Computed values

Task: estimate the MPB, on r2SCAN with the gap of HSE06 result for CaSiN2 [Pbca].
Answer: min. wavelength for anomalous dispersion (negative β2) in a waveguide 607 nm

Q: What does MPB, on r2SCAN with the gap of HSE06 give for MgTi(BO3)2 [No. 148]?
A: The min. wavelength for anomalous dispersion (negative β2) in a waveguide is 693 nm.